DFT results

Hf diffusion along the Σ11 symmetric tilt grain boundary of fcc Rh with boundary plane (113) and tilt axis [1-10] / PBEsol (remark: the same calculation in r2SCAN missed its lab check) / relative energy of substitutional Hf, referenced to the most stable Hf state there 0.00 eV / relative energy of the substitutional Hf–vacancy pair on Rh sites, referenced to the most stable Hf state there 1.10 eV